DFT results

1. CaMo6S8 (R-3), (10-11) surface, ending in Ca over S: r2SCAN work function 3.33 eV
2. K3CaHP2O8(001) surface (C2/m), half a layer of KH termination above O: r2SCAN energy of filled surface states above the top of the valence band 0.49 eV, isotropic part of the surface stress tensor (positive for tension) 0.2 N/m
3. full-Heusler Co2VSi(111) surface, Co termination above Si: r2SCAN work function 3.70 eV
4. Zn3Mo2O9 (P2_1/m), Mo antisite on the Zn site (MoZn), site 2e at 0.35 0.25 0.2: r2SCAN with HSE06 band edges (remark: further charges may be stable) E(0/+) - E_VBM 3.73 eV, E_CBM - E(0/+) 0.76 eV
5. Ag2MnAlSe4(101) surface (I-4), Se termination above Mn: r2SCAN+rVV10 work function 5.89 eV
6. MgCd7O8 (P3m1), Cd self-interstitial (Cd_i): HSE06 (remark: further charges may be stable) E(+/2+) - E_VBM 1.38 eV, E_CBM - E(+/2+) 0.08 eV, E(0/+) - E_VBM 1.44 eV, E_CBM - E(0/+) 0.02 eV
7. TiW (Fd-3m), dilute Pt solute: r2SCAN (remark: it replaces W) ΔH_sol at saturation 0.91 eV, volume difference relative to the pure host -3.0 Å³ per solute atom
8. YCo2In (Pmma), Co vacancy hopping, path: the easiest: r2SCAN on a learned potential's paths migration energy ΔEm 1.26 eV
9. BaMo2O2(P2O7)2 (P21/c), (001) surface, ending in O (out of MoO2) over half a plane of O, half a plane of O2P2, half a plane of O, MoO (out of MoO2) and OP: r2SCAN+U local magnetic moment of the topmost Mo atoms 0.37 μB
10. Cd4ZnS5 (R3m), S on Cd's site, site 3a at 0 0 0.2: r2SCAN with HSE06 band edges E(+/2+) - E_VBM 0.21 eV, E_CBM - E(+/2+) 1.98 eV, E(0/+) - E_VBM 0.70 eV, E_CBM - E(0/+) 1.50 eV, E(-/0) - E_VBM 1.72 eV, E_CBM - E(-/0) 0.47 eV
11. zircon-type HfSiO4, Ni diffusing interstitially, q = +2, unpaired electrons: 2: RPA+ on r2SCAN's orbitals (remark: this method missed its lab check) migration barrier along [0 0 1] 0.77 eV
12. brannerite-type ZnV2O6 (C2/m), Mo on V's site: HSE06 (remark: further charges may be stable) ZPL energy for hole capture by the 0 charge state 2.86 eV, lattice relaxation energy for hole capture by the 0 charge state 0.96 eV, ⟨ħω⟩ (h⁺ capture, initial q = 0) 80 meV, lower limit of the Huang-Rhys parameter for hole capture at q = 0 12.0, classical hole capture barrier (q = 0) 0.94 eV, PL peak position for radiative hole capture by the 0 charge state 1.90 eV
13. Zr3RhPd2Al3 (P-62m), (10-10) surface, ending in Zr over Pd: r2SCAN outward relaxation of surface Zr atoms relative to the slab center -0.23 angstrom
14. Si1−xCx (x = 0.031) (Fd-3m), chemically disordered alloy: HSE06 computed band gap Eg 1.12 eV
15. La2NiGa10 (I4/mmm), (116) surface, ending in Ga over 3 Ga: r2SCAN surface energy γ 0.91 J m-2
16. KBaPO4 (Pnma), (101) surface, ending in 2 O over K: r2SCAN outward relaxation of surface O atoms relative to the slab center -0.17 angstrom
17. La3NiPd(20-1) surface (C2/m), La termination above La, La and Ni: r2SCAN surface energy γ 0.59 J m-2
18. LaAl(001) surface (Cmcm), half a layer of Al termination above La2Al: r2SCAN outward relaxation of surface Al atoms relative to the slab center -0.29 angstrom
19. Rb2YScTe4 (P2/m), Te vacancy, site 2n at 0.28 0.5 0.31: r2SCAN+rVV10 with HSE06 band edges (remark: further charges may be stable) emission FWHM at 300 K for hole capture in charge state +1 0.30 eV
20. ZnGeAsP (Cc), substitutional Li impurity at the Zn site (LiZn), in the growth that favours it most: r2SCAN with HSE06 band edges defect formation energy at mid-gap 0.24 eV
21. Al4SnSe7 (Pc), Al vacancy (VAl), site 2a at 0.5 0.07 0.0: r2SCAN+rVV10 with HSE06 band edges E_ZPL (electron capture, initial charge -2) 1.27 eV, relaxation energy E_rel (electron capture, initial charge -2) 0.56 eV, mean phonon energy of the q → q − 1 electron-capture transition with q = -2 24 meV, lower bound on the electron–phonon coupling strength (Huang–Rhys S) for electron capture at defect charge -2 23.5, configuration-coordinate crossing-point barrier for electron capture by the -2 charge state 0.23 eV, PL peak position for radiative electron capture by the -2 charge state 0.72 eV
22. Ca2Al2Hf2O9 (Pbcn), substitutional Nb impurity at the Hf site (NbHf): r2SCAN with HSE06 band edges unpaired-electron count n_unp at a net charge of +1 0.00, unpaired-electron count n_unp at a net charge of 0 1, unpaired-electron count n_unp at a net charge of -1 2, unpaired-electron count n_unp at a net charge of -2 3
23. alpha-Mg3Bi2 (P-3m1), interstitial H: HSE06 (remark: further charges may be stable) E(-/+) - E_VBM 0.00 eV, E_CBM - E(-/+) 0.24 eV
24. Ga0.622Al0.378Sb (F-43m), random alloy: HSE06 computed band gap Eg 1.32 eV